Simulation summary

Task: estimate the optB88-vdW//rev-vdW-DF2 result for dissociation of adsorbed SiHCl3 into SiHCl2* and Cl* on the Ni/Si-terminated (111) surface of NiSi at a Cl precoverage of 6.9 nm⁻² (A = 1.16 nm²) (remark: the same calculation in rev-vdW-DF2 missed its lab check on clean surfaces' barriers; the layer rearranges into a higher form than its reference, and a lower one may exist; the clean surface was searched harder than the layer; it binds differently on the clean surface).
Answer: energy of the transition state less that on the clean surface, both relative to the gas 1.28 eV

Q: What does rev-vdW-DF2 give for the reaction MoH2Cp2* → MoHCp2* + H* on Mo(110) precovered with 1.7 (Cp) per nm² (A = 1.75 nm²) (remark: this method missed its lab check on clean surfaces' barriers)?
A: The energy of the transition state less that on the clean surface, both relative to the gas is 0.53 eV.

Task: estimate the rev-vdW-DF2 result for the reaction SiH3CH3* → SiH2CH3* + H* on Si-terminated NiSi2(111) precovered with 7.8 CO per nm² (A = 1.15 nm²) (remark: this method missed its lab check on clean surfaces' barriers; the layer has a lower arrangement that the search missed; the surface itself rearranges; the layer is metastable; it binds differently on the clean surface).
Answer: energy of the transition state less that on the clean surface, both relative to the gas -0.33 eV

Q: What does RPBE//rev-vdW-DF2 give for the decomposition of SiH3Cl* to SiH2Cl* + H* over silicon-terminated TaSi2(10-12) with preadsorbed fluorine (15.7 atoms/nm²) (A = 1.53 nm²) (remark: the layer has a lower arrangement that the search missed; the surface itself rearranges; counts from the reactant's rearranged layer; the top may be too high, as its layer is in a higher form than the reactant's; the search may have missed a lower arrangement of the layer; may include a further rebuilding of the surface; the saddle is mainly another motion than the bond's breaking; it binds differently on the clean surface)?
A: The energy of the transition state less that on the clean surface, both relative to the gas is 1.70 eV.

Q: What does RPBE//rev-vdW-DF2 give for the reaction SiH3N(CH3)2* → N(CH3)2* + SiH3* on Si-terminated PtSi(011) (axes b < a < c) precovered with 5.1 F per nm² (A = 1.58 nm²) (remark: the surface itself rearranges; the layer rearranges into a higher form than its reference, and a lower one may exist; it binds differently on the clean surface)?
A: The energy of the transition state less that on the clean surface, both relative to the gas is 1.39 eV.

Q: What does rev-vdW-DF2 give for the reaction H2* → 2 H* on Rh(211) precovered with 2.2 acac per nm² (1.78 nm² cell, acac: acetylacetonate) (remark: this method missed its lab check on clean surfaces' barriers; the clean surface's cell may differ in width)?
A: The energy of the transition state less that on the clean surface, both relative to the gas is 0.39 eV.

Q: What does RPBE//rev-vdW-DF2 give for the reaction Co(acac)3* → Co(CH3C(O)CHC(CH2)O)(acac)2* + H* on Si-terminated CoSi2(111) precovered with 5.4 Cl per nm² (1.49 nm² cell, acac: acetylacetonate)?
A: The energy of the transition state less that on the clean surface, both relative to the gas is 0.60 eV.

Q: What does rev-vdW-DF2 give for the reaction Co(acac)2* → Co(acac)* + acac* on Al/Co-terminated CoAl(110) precovered with 5.0 CH3 per nm² (1.6 nm² cell, acac: acetylacetonate) (remark: this method missed its lab check on clean surfaces' barriers; the layer rearranges into a higher form than its reference, and a lower one may exist; the clean surface was searched harder than the layer; getting through the layer probably has a higher barrier; only an estimate, as no saddle converged; it binds differently on the clean surface)?
A: The energy of the transition state less that on the clean surface, both relative to the gas is 1.22 eV.

Q: What does r²SCAN+rVV10//rev-vdW-DF2 give for the decomposition of SiH2Cl2* to SiH2Cl* + Cl* over silicon-terminated Mo3Si(110) with preadsorbed iodine (5.9 atoms/nm²) (A = 1.35 nm²) (remark: the same calculation in rev-vdW-DF2 missed its lab check on clean surfaces' barriers; the saddle has no imaginary mode on a rigid slab; the layer rearranges into a higher form than its reference, and a lower one may exist; DFT didn't follow the whole path; it binds differently on the clean surface)?
A: The energy of the transition state less that on the clean surface, both relative to the gas is 3.06 eV.

Q: What does rev-vdW-DF2 give for the reaction AlH3(N(CH3)3)* → AlH2(N(CH3)3)* + H* on Al/Ni-terminated NiAl(110) precovered with 1.2 iPr-dad per nm² (1.64 nm² cell, iPr-dad: 1,4-diisopropyl-1,4-diazabutadiene) (remark: this method missed its lab check on clean surfaces' barriers; the clean surface's cell may differ in width)?
A: The energy of the transition state less that on the clean surface, both relative to the gas is 0.14 eV.

Task: estimate the optB88-vdW//rev-vdW-DF2 result for decomposition of Ti(C6H6)2* to Ti(C6H6)* + C6H6* on C54-structured TiSi2(111) with Si termination and a precoverage of 8.8 Si/nm² (A = 1.82 nm²) (remark: the same calculation in rev-vdW-DF2 missed its lab check on clean surfaces' barriers; the search may have missed a lower arrangement of the layer; DFT didn't follow the whole path; the clean surface's value is doubtful).
Answer: energy of the transition state less that on the clean surface, both relative to the gas -0.84 eV

Q: What does optB88-vdW//rev-vdW-DF2 give for the step RuCl4* + Al* → RuCl3* + AlCl* on Al-terminated RuAl(100) at a pre-existing Al coverage of 14.9 per nm² (A = 1.07 nm²) (remark: the same calculation in rev-vdW-DF2 missed its lab check on clean surfaces' barriers; the layer is metastable; the clean surface's value is doubtful; the barrier may be too low, as DFT didn't follow the whole path; only an estimate, as no saddle converged; further bonds break past the saddle)?
A: The energy of the transition state less that on the clean surface, both relative to the gas is 0.61 eV.

Q: What does r²SCAN+rVV10//rev-vdW-DF2 give for the reaction SiH3N(CH3)2* → SiH2N(CH3)2* + H* on Ru/Si-terminated CsCl-type RuSi(110) precovered with 14.4 Si per nm² (0.97 nm² cell) (remark: the same calculation in rev-vdW-DF2 missed its lab check on clean surfaces' barriers; the surface itself rearranges; it binds differently on the clean surface)?
A: The energy of the transition state less that on the clean surface, both relative to the gas is 2.33 eV.

Q: What does r²SCAN+rVV10//rev-vdW-DF2 give for the reaction Sc(Me-amd)Cp2* → ScCp2* + Me-amd* on Al/Sc-terminated Al3Sc(111) precovered with 2.0 Me-amd per nm² (2.03 nm² cell, Me-amd: N,N'-dimethylacetamidinate) (remark: the same calculation in rev-vdW-DF2 missed its lab check on clean surfaces' barriers; it binds differently on the clean surface; the clean surface's value is doubtful)?
A: The energy of the transition state less that on the clean surface, both relative to the gas is 2.78 eV.

Task: estimate the RPBE//rev-vdW-DF2 result for Ir(C2H4)* dissociation into Ir* and C2H4* on N-precovered Ir(111) (5.8 N/nm²) (A = 1.03 nm²) (remark: the surface itself rearranges; the clean surface was searched harder than the layer; only an estimate, as no saddle converged).
Answer: energy of the transition state less that on the clean surface, both relative to the gas 1.32 eV

Q: What does r²SCAN+rVV10//rev-vdW-DF2 give for MoBr4* → MoBr3* + Br* on Si-terminated tetragonal MoSi2(112) with 16.9 preadsorbed Si atoms/nm² (A = 1.24 nm²) (remark: the same calculation in rev-vdW-DF2 missed its lab check on clean surfaces' barriers; the layer has a lower arrangement that the search missed; the saddle has no imaginary mode on a rigid slab; the surface itself rearranges; counts from the reactant's rearranged layer; the clean surface's value is doubtful)?
A: The energy of the transition state less that on the clean surface, both relative to the gas is -0.04 eV.